Computed values

compound & symmetry & functional & remark & energy of mixing from ZnSe and HgSe in the F-43m structure [meV/atom] \\
\hline
ordered Zn$_{0.75}$Hg$_{0.25}$Se & P$\bar{4}$3m & hybrid DFT (HSE06) & doubtful: it includes the strain energy of another functional's geometry & 13.76 \\